Computed values

r2SCAN run on Cr2PdC (R3m) finished: bulk modulus = 155 GPa
r2SCAN run on Y3NiRh2In3 (P-62m) finished: absorption cross section per unit volume of a small sphere in water from 400 to 700 nm = 17 μm²/μm³, absorption cross section per unit volume of a small sphere in water from 700 to 1350 nm = 6.1 μm²/μm³
r2SCAN run on intermetallic YAu2Al3 (C2/m, no. 12) finished: density of states at the Fermi level with spin-orbit coupling = 0.31 per eV per atom
r2SCAN+SOC run on C3H6N14O2 (P-1, no. 2) finished: spin splitting ΔEVB = 0.00 meV, valence-band spin-splitting constant = 0.00 eV Å, spin-orbit-induced spin splitting in the conduction band = 0.00 meV, SOC-induced spin-splitting parameter α (conduction band) = 0.00 eV Å
r2SCAN run on Zn2InGa5 (Immm) finished: bulk modulus = 56 GPa
r2SCAN run on intermetallic BaAg2In3 (C2/m, no. 12) finished: indium 5p occupation number per atom = 2.4, DOS-weighted average of E − EF over occupied In 5p states = -2.55 eV
r2SCAN run on lanthanum magnesium germanide La3Mg4Ge4 (Immm, no. 71) finished: elastic stiffness constant C11 = 125 GPa, elastic stiffness constant C12 = 48.9 GPa, elastic stiffness constant C13 = 25.0 GPa, elastic stiffness constant C22 = 90.0 GPa, elastic stiffness constant C23 = 30.4 GPa, elastic stiffness constant C33 = 131 GPa
r2SCAN run on TaPdAu4 (C2/m) finished: mean atomic volume = 17 A^3/atom
r2SCAN+rVV10 run on Y6MnBi2 (P-62m) finished: plasma energy = 1.62 eV, Fermi velocity vF (rms) = 3.16 ×10⁵ m/s, ρ0λ product = 60.4 ×10⁻¹⁶ Ω m², minimum plasma energy ħω_p = 1.22 eV, ωp,max = 2.22 eV, resistivity–mean free path product along the best axis = 32.5 ×10⁻¹⁶ Ω m²
r2SCAN run on barium lanthanum tantalum oxide Ba4LaTa3O12 (Im-3m, no. 229) finished: tantalum 5d occupation number per atom = 2.6, DOS-weighted average of E − EF over occupied Ta 5d states = -6.21 eV, oxygen 2p occupation number per atom = 5.0, DOS-weighted average of E − EF over occupied O 2p states = -5.92 eV
r2SCAN run on strontium gold aluminum silicide Sr2AuAl4Si3 (P-4m2, no. 115) finished: reflectance at 450 nm = 56 %, reflectance at 550 nm = 53 %, reflectance at 633 nm = 57 %, reflectance at 650 nm = 58 %
r2SCAN run on LiEu2Si3 (C2/m) finished: worst-axis ρ0λ = 74.3 ×10⁻¹⁶ Ω m²
HSE06 run on rubidium manganese tin chloride Rb3Mn2SnCl9 (P-3m1, no. 164) finished: computed minimum direct band gap = 3.96 eV, computed energy gap including spin-orbit interaction = 3.65 eV
r2SCAN run on strontium calcium yttrium sulfide SrCaY2S4 (P2/m, no. 10) finished: mean atomic volume = 23 A^3/atom
HSE06 run on cesium lead cadmium chloride Cs3PbCd2Cl9 (P-3m1, no. 164) finished: computed energy band gap = 3.1 eV
r2SCAN run on iron aluminum boride Fe10Al6B (P-31m, no. 162) finished: worst-axis ρ0λ = 17.0 ×10⁻¹⁶ Ω m², transport spin polarisation = 51 %